LaNb6Sn6 (P6/mmm) by DFT (r2SCAN) → EFG V_zz (La) -3.59 ×10²¹ V/m², quadrupole asymmetry parameter for lanthanum 0.00, magnitude of the La quadrupole coupling constant 17.9 MHz, highest-frequency La NQR line 3.83 MHz, EFG V_zz (Nb) -10.2 ×10²¹ V/m², quadrupole asymmetry parameter for niobium 0.96
D03 Fe3Co (Fm-3m) by DFT (r2SCAN) → spontaneous magnetization 2.48 T, Fermi-level spin polarization -21 % [expt.: Fe3Co (phase not stated): saturation magnetisation 2.504 T (298 K)]
trigonal La3NiAl2O9 (P321) by r2SCAN+U → mean atomic volume 11.1 Å3/atom
LiTaIrGa (F-43m) by DFT (r2SCAN) → r2SCAN band gap before spin-orbit correction 1.06 eV
tetragonal CaNiRh2C (P4/mmm) by DFT (r2SCAN) → volume-normalized absorption cross section of a small nanosphere in water (400–700 nm) 18 μm²/μm³, volume-normalized absorption cross section of a small nanosphere in water (700–1350 nm) 3.4 μm²/μm³
monoclinic Ca2BiScO6 (P2_1/c) by DFT (r2SCAN) → electron effective mass m* 0.78 mₑ
monoclinic TlCuF5 (C2/c) by DFT (r2SCAN) → electron density-of-states effective mass 14 mₑ, effective density of states in the conduction band at 300 K 1.2e+21 per cm³, E(next same-spin CB) − E(lowest CB) 0.00 eV, hole effective mass 5.1 mₑ, m_h* (DOS) 9.5 mₑ, effective density of states at the valence band edge at 300 K 7.4e+20 per cm³
trigonal HgSiAsH (P3m1) by r2SCAN+rVV10 → valence-band separation E_v1 − E_v2 1.23 eV
tetragonal Zr2PdCu2 (P4/mbm) by DFT (r2SCAN) → D(E_F) 0.83 per eV per atom
rhombohedral IrF3 (R-3c) by r2SCAN shifted to the HSE06 gap → static index of refraction (electronic only) 2.01, ion-clamped dielectric constant 4.03, 589 nm refractive index 2.10, long-wavelength refractive-index anisotropy 0.045, birefringence at 589 nm 0.056, Abbe number (ν_d) 13
trigonal Cs3SrNp2O9 (P3m1) by r2SCAN+U → magnetization M 0.07 μB/atom
Zr5FeRu4 (P4/mmm) by DFT (r2SCAN) (remark: metallic, and in good metals electrons carry most of the heat) → bulk-to-shear modulus ratio 2.17, longitudinal sound velocity 5.70 km/s, shear sound velocity 3.04 km/s, average sound velocity 3.40 km/s, Debye characteristic temperature 393 K, lower limit of lattice thermal conductivity 0.99 W/(m K)